DFT results

1. monoclinic ZrSnO4 (space group P2_1/c): rigid-ion Morse (force field) (remark: doubtful: the cell and its end members may not have kept one structure) energy of mixing from SnO2 and ZrO2 in the Pa-3 structure -10.24 meV/atom